First-principles data

We ran ωB97M-V/SMD//B3LYP-D4 on the third transition state in the aqueous cleavage of the Si-O bond of Si(OSi(OH)3)2F-OSi(OH)3 (a cluster model of SiO2) by HF2⁻ (3 further explicit waters, etchant at 1 mol/L, associative path; at this point: Si-O breaks) and found that its Wiberg bond order (WBO) of the silicon–oxygen bond to the leaving group is 0.22, its charge of the central Si in Knizia's intrinsic atomic orbital scheme is 2.02 e and its net atomic charge of the leaving O from IAO population analysis is -0.87 e.
When the reaction Ru(tmm)(CO)3 → Ru(tmm)(CO)2* + CO* (Ru(tmm)(CO)3 = tricarbonyl(trimethylenemethane)ruthenium) at a full inhibitor layer of 1,2,4-triazole (bound by triazole → C2H3N3*; 3.8 per nm²), less one molecule per cell, on clean Ru(0001) surface (cell footprint 1.57 nm²) is calculated with r²SCAN+rVV10 (remark: not checked against measurements; the inhibitors move aside, over an unknown barrier), the reaction energy with the products still adsorbed, referenced to the separated reactants is -2.21 eV.
When BH2OC(CF3)(CHC(CF3)(O)) on Ir(211) is calculated with r²SCAN+rVV10//rev-vdW-DF2 (remark: the same calculation in rev-vdW-DF2 missed its lab check; a bond is so stretched that an adsorbate may be little more than its pieces; some starts fell apart, so it may be short-lived), the ΔE_ads (negative for stable adsorption) is -3.40 eV and the E_form relative to BH3, H2O, CH4, HF and H2 gases is 5.59 eV.
We ran r2SCAN on an O atom (bonded to 2 In and 1 Zn; 3.49 Å from the defect) at an O vacancy holding one H (charge -1; as H on metal; the missing O was bonded to 1 In, 1 Ga and 2 Zn; nearest metals In at 1.7 Å, In at 2.1 Å, Zn at 2.2 Å, Ga at 2.7 Å and Zn at 3.2 Å) in amorphous In-Ga-Zn oxide (In:Ga:Zn = 1:1:2) (remark: not checked against measurements; a learned potential made the glass; metals trap two of the electrons, and in HSE06 such forms are almost never as stable as charge +1; includes a lasting rearrangement of the glass; without the cell's charged background, about 0.2 eV higher per unit of positive charge; with the core hole its sign may differ) and found that its O 1s binding energy shift in the initial-state approximation, relative to the O mean in the pristine film is -0.17 eV and its initial-state oxygen 1s core-electron binding energy minus that of the same atom without the defect is -0.23 eV.
We ran r2SCAN on Si–vacancy pair on the Hf sublattice in Hf2Si (I4/mcm, No. 140) (remark: this method missed its lab check on diffusion in compounds) and found that its effective formation energy at 300 °C and exact stoichiometry is 5.96 eV.
When an N atom (in C7H13HfN2; bonded to 2 H and Hf; accepting an H bond from O) of the adsorbed product of the step O-Hf(C5H5)(NMe2)2* + NH3 → O-Hf(C5H5)(NH2)(NMe2)* + HNMe2 (earlier: HfCp(NMe2)3 binds at O-H and loses NMe2 as HNMe2) on α-cristobalite SiO2(101) with 4.9 single silanols per nm² (coverage 0.61 per nm²) is calculated with PBEsol ΔSCF on r²SCAN+rVV10 geometries (remark: not checked against measurements; the product may have lower forms), the N 1s binding energy shift relative to N bonded to 3 H in gas-phase NH3 is -1.67 eV.
When the gas-phase dissociative ionization e⁻ + MgH(iPr) → Mg(iPr) + H⁺ + 2 e⁻ is calculated with PBE0-D3(BJ)//ωB97X-D3(BJ) (remark: not checked against measurements), the thermochemical threshold at 0 K is 16.31 eV.
When the first transition state in the aqueous cleavage of the Si-N bond of Si(NH2)2F-NHSiH3 (a cluster model of silicon nitride) by water (helped by NH4⁺) (3 further explicit waters, etchant at 1 mol/L, associative path; at this point: Si-O forms) is calculated with ωB97M-V/SMD//B3LYP-D4, the Wiberg bond order (WBO) of the silicon–nitrogen bond to the leaving group is 0.78, the charge of the central Si in Knizia's intrinsic atomic orbital scheme is 1.85 e, the net atomic charge of the leaving N from IAO population analysis is -1.20 e and the Wiberg index of the developing Si···O bond is 0.09.
We ran PBEsol on rescaled r²SCAN geometries (VASP) on Ni on Al's site at the antiphase boundary on (111) in Al3Sc (Pm-3m) (with a shift of 1/2[1-10]) (remark: not checked against measurements) and found that its E_seg at the site nearest the fault plane, negative for binding is 0.277 eV and its E_seg at the most stable site near the fault, negative for binding is 0.127 eV.
We ran r2SCAN on an O atom (bonded to 4 Zn; 3.67 Å from the defect) at an O vacancy (charge +2; the missing O was bonded to 1 Ga and 2 Zn; nearest metals Zn at 2.3 Å, Zn at 2.6 Å, Zn at 2.7 Å, Zn at 2.7 Å and Ga at 3.1 Å) in non-crystalline Ga-Zn oxide of metal composition Ga:Zn = 1:5 (remark: not checked against measurements; a learned potential made the glass; includes a lasting rearrangement of the glass; without the cell's charged background, about 0.2 eV higher per unit of positive charge; with the core hole its sign may differ) and found that its O 1s binding energy shift in the initial-state approximation, relative to the O mean in the pristine film is 0.40 eV and its initial-state oxygen 1s core-electron binding energy minus that of the same atom without the defect is 0.54 eV.
When a single Mo adatom on the Cu(111) surface alloy with 25 at.% Au in the outermost layer is calculated with transition-state theory on r²SCAN+rVV10 (remark: not checked against measurements; a lower route may have been missed; the added element's arrangement is assumed; the prefactor is assumed, and may be tenfold off), the adatom-surface atom exchange rate per path at 25 °C is 1.7e-06 s⁻¹, the adatom-surface atom exchange rate per path at 100 °C is 0.0071 s⁻¹, the adatom-surface atom exchange rate per path at 250 °C is 95 s⁻¹ and the adatom-surface atom exchange rate per path at 400 °C is 18000 s⁻¹.
When the reaction WOCl4 → WOCl3* + Cl* (with one of the surface's O pulled off it and onto the W in the product's settled form) on amorphous Al2O3 with 7.2 OH per nm² (1.11 nm² cell) is calculated with rev-vdW-DF2//r²SCAN+rVV10 (remark: not checked against measurements; one patch of a glass that a learned potential made; other bonds change too; the slab has a lower form), the reaction energy from the separated reactants to the adsorbed products, with the surface annealed is -1.89 eV.
We ran PBE0-D3(BJ)//ωB97X-D3(BJ) on the electron-induced ion-pair dissociation of gaseous Nb(SiH3)Cl4 into SiH3⁺ and NbCl4⁻ (remark: not checked against measurements) and found that its thermochemical threshold at 0 K is 7.06 eV.
When gaseous TiBr4 (name: titanium tetrabromide) is calculated with CCSD(T)//ωB97X-D3(BJ), the vertical IP is 10.61 eV.
We ran r2SCAN on a Ga atom (neighbours O at 1.84, 2.00, 2.03 and 2.10 Å; H at 1.61 Å; nearest metal In at 3.08 Å; 1.61 Å from the defect) at an O vacancy holding one H (charge +1; as H on metal; the missing O was bonded to 1 In and 2 Ga; nearest metals Ga at 1.8 Å, In at 2.2 Å, Ga at 2.9 Å, Ga at 3.4 Å and Ga at 3.6 Å) in a-InGaZnO (In:Ga:Zn = 2:3:1) (remark: not checked against measurements; a learned potential made the glass; includes a lasting rearrangement of the glass; without the cell's charged background, about 0.2 eV higher per unit of positive charge; with the core hole its sign may differ) and found that its Ga 1s binding energy shift in the initial-state approximation, relative to the Ga mean in the pristine film is 0.39 eV and its initial-state gallium 1s core-electron binding energy minus that of the same atom without the defect is -0.03 eV.
When a surface O atom (bonded to 2 Zn, and to Zn of the adsorbate; 0.2 Å above the adsorbate-free surface's top heavy atom) beside the adsorbed product of the step O-ZnEt* + H2O → O-Zn(OH)* + C2H6 (earlier: ZnEt2 binds at O-H and loses Et as C2H6) on hydroxylated wurtzite ZnO(0001), with 5.6 bridging OH per nm² (coverage 0.92 per nm²) is calculated with PBEsol ΔSCF on r²SCAN+rVV10 geometries (remark: its lab check passed, but had no case like this; the slab has an unscreened polarization field; the slab's own field lowers the top's lines by roughly 0.2 eV against the substrate's; the product may have lower forms), the O 1s BE (vs. E_vac of the adsorbate-free surface, one-point calibration to experiment) is 532.79 eV and the O 1s binding energy shift relative to the substrate peak is -0.73 eV.
We ran harmonic transition-state theory on r²SCAN+rVV10//rev-vdW-DF2 on Cl atom transfer from adsorbed SiCl3F to the Si-terminated (112) surface of tetragonal WSi2, leaving SiCl2F* (remark: the same calculation in rev-vdW-DF2 missed its lab check on barriers; DFT didn't follow the whole path; the saddle is mainly another motion than the bond's breaking) and found that its log10 of the forward rate constant in s⁻¹ at 200 °C is 7.7, its log10 of the forward rate constant in s⁻¹ at 300 °C is 8.5, its log10 of the forward rate constant in s⁻¹ at 400 °C is 9.0, its log10(k_rev/s⁻¹) at 300 °C, per site at unit coverages is -4.8 and its log10 of the reactive sticking probability at 300 °C is -4.4.
We ran ωB97M-V//ωB97X-D3(BJ) on F⁻ production by DEA to gas-phase CdF2 with CdF as the neutral fragment (remark: not checked against measurements) and found that its thermochemical threshold at 0 K is 1.15 eV.
When an O atom (bonded to 1 In and 2 Ga; 3.75 Å from the defect) at interstitial H (charge +1; as a hydroxyl; nearest metals Ga at 2.5 Å, In at 2.8 Å, In at 2.9 Å, In at 3.0 Å and In at 3.0 Å) in low-density amorphous InGaZnO4 (4.75 g/cm³) is calculated with r2SCAN (remark: such values missed their lab check; a learned potential made the glass; includes a lasting rearrangement of the glass), the ¹⁷O quadrupolar coupling constant C_Q is 5.03 MHz and the EFG asymmetry parameter η is 0.80.
When an ordered monolayer of the phosphonic acid C2H7O3P (R-PO(OH)2 → RPO3H* + ½ H2, R = ethyl) on bare Co(0001) surface (1-molecule cell, 3.17 molecules/nm²) is calculated with BEEF-vdW on rev-vdW-DF2 geometries (remark: this kind of calculation missed its lab check; such changes were mostly too negative), the work function change upon coating is -1.36 eV.
When the reaction MoO2Cl2 → MoOCl2* + O* at a full inhibitor layer of pyridine (bound by pyridine → C5H4N* + H*; 3.8 per nm²) on clean TiSi2(001) with the C54 structure (10 Pa gas pressure, 1.57 nm² cell) is calculated with transition-state theory on rev-vdW-DF2//r²SCAN+rVV10 (remark: not checked against measurements; a lower path may exist; from a constrained structure, not a true saddle; the adsorbed precursor is ionized, so this holds only at about one per cell; the product can fall back, so it assumes a further step that takes 1 s; the rate leaves out the wait in a deeper state, so may be far too fast; the slab has a lower form; the top may be a constrained point on the way into the layer; with estimated vibrations), the lg(r_net / s⁻¹) per site, competing pathways excluded, T = 250 °C is 3.2, the lg(r_net / s⁻¹) per site, competing pathways excluded, T = 400 °C is -0.6 and the lg(r_net / s⁻¹) per site, competing pathways excluded, T = 550 °C is -3.0.
When the W_{i} defect in beta-MoSi2 is calculated with HSE06, the W–Si nearest-neighbour bond length for charge +2 is 2.28 Å and the W–Si nearest-neighbour bond length for charge 0 is 2.24 Å.
When the etch step (*N)2SiF2 + HF(g) → (*N)SiF3 + *NH (HF breaking the Si-N back bond; once the site has reacted with 1 HF; the site also has a dative bond to *NH2) on β-Si3N4(0001) with a mixed termination of 6.0 NH and 6.0 F per nm² (computational cell spanning 1.50 nm² in the surface plane) is calculated with r²SCAN+rVV10 (remark: charges from the smooth valence density), the transition-state Bader charge q of the reacting nitrogen atom is -2.16 e, the transition-state Bader charge q of the reacting silicon atom is 3.17 e, the transition-state Bader charge q of the reacting fluorine atom is -0.78 e and the transition-state Bader charge q of the reacting hydrogen atom is 0.58 e.
We ran harmonic transition-state theory on r²SCAN+rVV10//rev-vdW-DF2 on the surface reaction between N(CH3)2* and CH3OH* giving HN(CH3)2* and CH3O* on molybdenum (111) (remark: the same calculation in rev-vdW-DF2 missed its lab check on barriers) and found that its log10 of the forward rate coefficient in s⁻¹ per surface site at 200 °C, for unit coverages of the reactants is 8.2, its log10 of the forward rate coefficient in s⁻¹ per surface site at 300 °C, for unit coverages of the reactants is 9.0, its log10 of the forward rate coefficient in s⁻¹ per surface site at 400 °C, for unit coverages of the reactants is 9.5 and its log10(k_rev/s⁻¹) at 300 °C, per site at unit coverages is 5.1.
When the gas-phase reaction SiMe3(NMe2) + H2O → SiMe3(OH) + HNMe2 is calculated with ωB97M(2)//PBE0-D3(BJ) (remark: not checked against measurements; the barrier from the reactants' complex may be much higher), the enthalpy of activation at 298 K (one step, relative to separated reactants) is 81.1 kJ mol⁻¹.
When the isolated neutral H–Rb diatomic system (lowest state found, a positive value means Rb is the positive end of the dipole) is calculated with scalar-relativistic r²SCAN, the net electric dipole at a pair distance of 1.2 Å is 1.56 D, the net electric dipole at a pair distance of 1.3 Å is 2.29 D, the net electric dipole at a pair distance of 1.4 Å is 3.02 D, the net electric dipole at a pair distance of 1.5 Å is 3.72 D, the net electric dipole at a pair distance of 1.6 Å is 4.37 D and the net electric dipole at a pair distance of 1.8 Å is 5.53 D.
We ran HSE06 on an O vacancy with added 2 H near the interface of amorphous Al2O3 on β-Ga2O3(-201) (1.1 Å into the β-Ga2O3 from interface 1) (remark: one site in one model; not checked against measurements) and found that its binding energy (positive if bound) relative to 2 separate atoms of interstitial H 4.3 Å into the β-Ga2O3 (Fermi level at the CBM of β-Ga2O3) is 0.01 eV.
We ran r2SCAN on the V_{C}–F_{C} center in 4H-SiC (lowest formation energy configuration for each q) (remark: not checked against measurements) and found that its relaxation volume of the defect with charge -1, electron chemical potential at the VBM is 4.3 Å3, its trace of the relaxation volume tensor for q = -1, EF at the CBM is 4.0 Å3, its strain derivative of the defect formation energy, dE_f/dε, for biaxial tension in the (001) plane, q = -1, EF at the VBM is -75 meV/%, its lowest slope of formation energy vs. tensile strain among defect orientations, uniaxial stress along [100], charge -1, Fermi level at the valence band maximum is -107 meV/% and its upper limit over orientations of the formation energy vs. tensile strain slope, uniaxial stress along [100], charge -1, Fermi energy at the valence band edge is 17 meV/%.
We ran r²SCAN on HSE06 geometries on interstitial N in monoclinic ZrO2 (P21/c) (charge -2, spin 1/2, about C1 symmetry, nucleus: N with 3 Zr at 2.12 to 2.18 Å and 2 O at 2.20 to 2.42 Å, part of the defect and with the most spin) (remark: this charge is never the stable one) and found that its ¹⁴N nuclear quadrupole coupling constant is 4.89 MHz and its Voronoi atomic spin population ρ is 0.732 electrons.
We ran r²SCAN+rVV10 on the reaction Nb-O + H2O → Nb-OH + H-O of one molecule with one Nb-O bond in vitreous Nb2O5 (at one 1.86 Å bond picked for a low transition state and for a low product, with the attacked Nb bonded to 5 O, and the leaving O to 2 Nb at an angle of 110° to the bond, in the product) (remark: a learned potential made the glass; other bonds change too; the attacked bond doesn't fully break) and found that its distance of the departing oxygen atom from the attacked niobium atom is 2.10 Å, its Nb–O_mol distance at the attacked Nb is 2.06 Å, its interatomic distance between the reacting molecule's O and the migrating H is 3.43 Å and its O···H distance (leaving atom to transferred atom) is 0.97 Å.
We ran rev-vdW-DF2//r²SCAN+rVV10 on EtSH adsorbed on hydroxylated hexagonal La2O3(0001), with 10.0 OH per nm² (non-dissociative adsorption, θ = 0.83 nm⁻²) (remark: not checked against measurements; one of several forms of this termination; the surface is metastable, as it has a lower form; at best metastable, as a reacted form is lower in r2SCAN+rVV10) and found that its binding energy to the surface (negative if bound) is -0.52 eV.
When COS on Si(100)-(2×1) with each dimer atom capped by a single H (non-dissociative adsorption, θ = 0.85 nm⁻²) is calculated with r²SCAN+rVV10 (remark: at best metastable, as a reacted form is lower in r2SCAN+rVV10), the adsorbate net charge from Bader analysis is -0.03 e and the E_vac(after adsorption) − E_vac(before adsorption) is -0.20 eV.